First-principles data

Task: estimate the HSE12s result for Hf<sub>2</sub>Ti<sub>4</sub>NiSb [Pm, no. 6] (-1.6% biaxial strain in the (100) plane).
Answer: D(E) averaged from about 0.2 eV below to about 0.2 eV above E<sub>F</sub> 0.694 states/eV per atom, E(ε) − E(0) 6.957 meV per atom and average in-plane stress (σ<sub>xx</sub> + σ<sub>yy</sub>)/2 (tensile > 0) -4.140 GPa

Task: estimate the HSE06 result for In2Au4SbBi [Fmmm] (remark: doubtful: it includes the strain energy of another functional's geometry).
Answer: formation energy from the elements -0.06 eV atom⁻¹